tetragonal Ag2WS4 (I-42m) was studied in r2SCAN+rVV10, where its electron mass (in the ab plane) equals 2.6 m_e and its electron mass (along c) equals 1.3 m_e.
trigonal Li2PuF6 (P-31m) was studied in r2SCAN, where its electron mass (along c) equals 34 m_e.
Within r2SCAN+rVV10, C24H30N4O6P2 (P-1) is found to have an electron mass (along a) of 1.9 m_e and an electron mass (at 2° from [01−1]) of 41 m_e.
Within r2SCAN+rVV10, orthorhombic SrCaMgSbP (Cmc21) is found to have an electron mass (along a) of 0.16 m_e, an electron mass (along c) of 0.85 m_e and an electron mass (along b) of 1.1 m_e.
InBrF (C2/m) was studied in r2SCAN+rVV10, where its electron mass (along b) equals 0.46 m_e, its electron mass (at 2° from [10−1]) equals 0.55 m_e and its electron mass (at 10° from [101]) equals 2.6 m_e.
Within r2SCAN+U, NbVO4 (P21/c) is found to have an electron mass (along c) of 0.54 m_e, an electron mass (along b) of 1.4 m_e and an electron mass (normal to the bc plane) of 8.2 m_e.
Ba3GeSe4 (Pm) was studied in r2SCAN+rVV10, where its electron mass (along b) equals 0.27 m_e, its electron mass (along a) equals 1.1 m_e and its electron mass (normal to the ab plane) equals 31 m_e.
Within r2SCAN, tetragonal MgSnN2 (I-42d) is found to have an electron mass (in the ab plane) of 0.18 m_e and an electron mass (along c) of 0.18 m_e.
Within r2SCAN+rVV10, triclinic C15H18N2 (P-1) is found to have an electron mass (at 21° from the normal to the bc plane) of 2.9 m_e, an electron mass (at 17° from c) of 3.5 m_e and an electron mass (at 13° from the normal to the ac plane) of 8.3 m_e.
Co9FeO20 (P-1) was studied in r2SCAN+U+rVV10, where its electron mass (at 3° from a) equals 12 m_e.
Within r2SCAN+rVV10, orthorhombic CeYTe3 (Cmcm) is found to have an electron mass (along a) of 0.36 m_e, an electron mass (along c) of 0.80 m_e and an electron mass (along b) of 0.94 m_e.
rhombohedral Pb4SnTeS4 (R3m) was studied in r2SCAN+rVV10, where its electron mass (in the ab plane) equals 0.18 m_e and its electron mass (along c) equals 0.17 m_e.